When the (110) BaCd₂O₃ surface (Pmmn) is calculated with r²SCAN+rVV10, the γ_surf is 1.00 J/m^2.

We ran r2SCAN meta-GGA on SiPN₃ (P2₁) and found that its net magnetic moment μ is 0.00 Bohr magnetons per atom.